First-principles data

GGA-PBE gives Ge3SiO8 in P2 (+4.5% uniaxial strain along [100], other dimensions held) a mean distance to the nearest neighbour of 1.862 Å, a shortest distance from Si to its first shell of neighbours of 1.812 Å and a longest distance from Si to its first shell of neighbours of 1.885 Å.

GGA-PBE gives a two-dimensional (2D) nanosheet of AsClMgZn (biaxial in-plane strain ε = -0.5%) a mean distance to the nearest neighbour of 2.499 Å, a height between the outermost atoms of 3.619 Å, a shortest distance from Mg to its first shell of neighbours of 2.626 Å and a longest distance from Mg to its first shell of neighbours of 3.292 Å.

r2SCAN meta-GGA gives monoclinic PtSi4TiZr2 in Pm (+2% equibiaxial strain in (100), other strain components zero) a mean distance to the nearest neighbour of 2.562 Å, a shortest distance from Si to its first shell of neighbours of 2.439 Å and a longest distance from Si to its first shell of neighbours of 3.020 Å.

rev-vdW-DF2 gives monoclinic Cl2Pd in C2/m (using the CuCl2 cell parameters) a mean distance to the nearest neighbour of 2.311 Å and a mean distance from the Pd site to its 4 nearest neighbours of 2.311 Å.

GGA-PBEsol gives cubic KLaNbO6Ti in F-43m (uniaxial ε_[111] = +1.6%, ε⊥ = 0) a mean distance to the nearest neighbour of 2.121 Å, a shortest distance from O to its first shell of neighbours of 1.965 Å and a longest distance from O to its first shell of neighbours of 2.005 Å.

GGA-PBE predicts that cubic BrRb in Fm-3m (using the KBr cell parameters) has a mean distance to the nearest neighbour of 3.354 Å and a mean distance from the Rb site to its 6 nearest neighbours of 3.354 Å.

GGA-PBEsol predicts that Li4In2GaAs in R-3m (+1.6% uniaxial strain along [11-20], other dimensions held) has a mean distance to the nearest neighbour of 2.726 Å, a shortest distance from As to its first shell of neighbours of 2.654 Å and a longest distance from As to its first shell of neighbours of 2.813 Å.

GGA-PBEsol gives HfZrN2 in P-6m2 (-3.6% biaxial strain in the (0001) plane, other dimensions held) a mean distance to the nearest neighbour of 2.204 Å, a shortest distance from Hf to its first shell of neighbours of 2.198 Å and a longest distance from Hf to its first shell of neighbours of 2.198 Å.

GGA-PBE gives rhombohedral CdGaInO4 in R3m (using the InGaZnO4 cell parameters) a mean distance to the nearest neighbour of 1.993 Å and a mean distance from the Cd site to its 4 nearest neighbours of 2.111 Å.

GGA-PBE predicts that a two-dimensional (2D) nanosheet of Cl2Co (biaxial in-plane strain ε = +1.2%) has a mean distance to the nearest neighbour of 2.451 Å, a height between the outermost atoms of 2.612 Å, a shortest distance from Cl to its first shell of neighbours of 2.451 Å and a longest distance from Cl to its first shell of neighbours of 2.451 Å.

r2SCAN meta-GGA gives TaO2H in P4/mmm (on the lattice of TaO2F) a mean distance to the nearest neighbour of 1.957 Å and a mean distance from the H site to its 2 nearest neighbours of 2.036 Å.

PBE+D3(BJ) predicts that a two-dimensional (2D) nanosheet of Hf4S3Se3Te2 has a mean distance to the nearest neighbour of 2.624 Å, a height between the outermost atoms of 9.637 Å, a lattice constant a of 3.705 Å, a lattice constant b of 6.426 Å and a mean distance from the Hf site to its 6 nearest neighbours of 2.673 Å.